First-principles data

Formula, Symmetry, Method, Result, expt.
AlNiO2, "C2/m, No. 12", r²SCAN, volumetric mass density 5.00 g/cm^3; energy relative to competing phases 131 meV/atom; cohesive energy of the solid 5.72 eV/atom, -
B2O3, "Cmcm, No. 63", r²SCAN, volumetric mass density 2.32 g/cm^3; energy relative to competing phases 35 meV/atom; cohesive energy of the solid 6.69 eV/atom, "B2O3 (amorphous): density = 1.8 g/cm³ (ambient conditions); B2O3 (phase not stated): cohesive energy = 754.43 kcal/mol (single crystal, atomization enthalpy at 298.15 K)"
Nb3TaSc4O16, "Pmm2, No. 25", r²SCAN, volumetric mass density 5.21 g/cm^3; energy relative to competing phases 35 meV/atom; cohesive energy of the solid 7.06 eV/atom, -
CdMg2Ag2Te4, "C2/m, No. 12", r²SCAN+rVV10, volumetric mass density 6.02 g/cm^3; energy relative to competing phases 90 meV/atom; cohesive energy of the solid 2.88 eV/atom, -
CuAu-ordered GaInP2, "P-4m2, No. 115", r²SCAN+rVV10, volumetric mass density 4.51 g/cm^3; cohesive energy of the solid 3.60 eV/atom, -
Al2Mg2B6O, "R-3m, No. 166", r²SCAN, volumetric mass density 3.13 g/cm^3; energy relative to competing phases 51 meV/atom; cohesive energy of the solid 5.22 eV/atom; total DOS at the Fermi energy 0.05 per eV per atom, -
ZnCdSb3As, "P4_1, No. 76", r²SCAN, volumetric mass density 5.45 g/cm^3; energy relative to competing phases 27 meV/atom; cohesive energy of the solid 2.26 eV/atom, -
Mg3CdS4, P-43m, r²SCAN, volumetric mass density 2.79 g/cm^3; energy relative to competing phases 24 meV/atom; cohesive energy of the solid 3.69 eV/atom, -
Na5C4S2, Immm, r²SCAN, volumetric mass density 1.97 g/cm^3; energy relative to competing phases 49 meV/atom; cohesive energy of the solid 4.45 eV/atom; total DOS at the Fermi energy 0.13 per eV per atom, -
CuAl5, Cmcm, optB86b-vdW, volumetric mass density 3.55 g/cm^3; energy relative to competing phases 71 meV/atom; total DOS at the Fermi energy 0.36 per eV per atom, -
AuAsTe, "C2/c, No. 15", r²SCAN+rVV10, volumetric mass density 8.88 g/cm^3; energy relative to competing phases 3 meV/atom; cohesive energy of the solid 3.18 eV/atom, -
AgSr2N, "Cmcm, No. 63", r²SCAN, volumetric mass density 5.10 g/cm^3; energy relative to competing phases 10 meV/atom; cohesive energy of the solid 3.34 eV/atom; total DOS at the Fermi energy 0.09 per eV per atom, -
MoTa, "Pm-3m, No. 221", r²SCAN, volumetric mass density 13.83 g/cm^3; energy relative to competing phases -8 meV/atom; cohesive energy of the solid 6.99 eV/atom; total DOS at the Fermi energy 0.57 per eV per atom, -
SnLaPb2TlSe4S, "R3m, No. 160", r²SCAN, volumetric mass density 6.77 g/cm^3; energy relative to competing phases 50 meV/atom; cohesive energy of the solid 3.79 eV/atom, -
AlPtO2, "R-3m, No. 166", r²SCAN, volumetric mass density 10.13 g/cm^3; energy relative to competing phases -12 meV/atom; total DOS at the Fermi energy 0.13 per eV per atom, -
La4Tl3, I4/mmm, r²SCAN, volumetric mass density 8.47 g/cm^3; energy relative to competing phases 45 meV/atom; cohesive energy of the solid 3.60 eV/atom; total DOS at the Fermi energy 0.65 per eV per atom, -